First-principles data

Calculations on the reaction Hf(NMe2)4 → Hf(NMe2)3* + NMe2* (dissociative adsorption) on bare Pt(111) (1.07 nm² cell) with r2SCAN+rVV10 (remark: crowded by its periodic images; its electronic state is in doubt; the saddle covers only a later part of the step) yield a change in activation energy on including ZPE, with the adsorbed state as the initial state of 0.00 eV and a ΔZPE of the transition state relative to the separated reactants of 0.00 eV.